Simulation summary

a mean-field microkinetic model on r²SCAN+rVV10//rev-vdW-DF2 (worse than guessing on published processes) predicts that thermal ALD of Ru on Ru(0001) from [RuCl2(CO)3]2, then HCHO (doses: 10 Pa for 2 s then 100 Pa for 10 s, with 5 s purges) (remark: this model missed its lab check; the model has no sink for the precursor's carbon, so any that stays limits growth) has an onset temperature of the ALD window in a scan from 50 to 400 °C of 250 °C.

a mean-field microkinetic model on rev-vdW-DF2 (worse than guessing on published processes) gives thermal ALD of Ir on Ir(111) from IrCp(CO)2, then O3 (doses: 10 Pa for 2 s then 100 Pa for 10 s, with 5 s purges) (remark: this model missed its lab check; the precursor already loosens a ligand as it lands; the model has no sink for the precursor's carbon, so any that stays limits growth; saturation is unsure, as dense layers rebuild the surface; the precursor may go on decomposing, so the real window may end far lower; the film may be impure) an onset temperature of the ALD window in a scan from 50 to 400 °C of 275 °C.

a mean-field microkinetic model on r²SCAN+rVV10//rev-vdW-DF2 (worse than guessing on published processes) gives thermal atomic layer deposition of rhodium on Rh(111) using Rh(EtCp)(cod) followed by NH3 and then H2 (doses: 10 Pa for 2 s then 100 Pa for 10 s then 100 Pa for 10 s, with 5 s purges, cod: 1,5-cyclooctadiene) (remark: this model missed its lab check; the model has no sink for the precursor's carbon, so any that stays limits growth; the slab's lower magnetic state isn't used) an onset temperature of the ALD window in a scan from 50 to 400 °C of 300 °C.

a mean-field microkinetic model on r²SCAN+rVV10//rev-vdW-DF2 (worse than guessing on published processes) predicts that ABC-type thermal ALD of Mo on Mo(110) (A = MoOF4, B = CH3CH2I, C = H2) (doses: 10 Pa for 2 s then 100 Pa for 10 s then 100 Pa for 10 s, with 5 s purges) (remark: this model missed its lab check; saturation is unsure, as dense layers rebuild the surface) has an onset temperature of the ALD window in a scan from 50 to 400 °C of 350 °C and a highest temperature of the ALD window, scanned from 50 to 400 °C of 400 °C.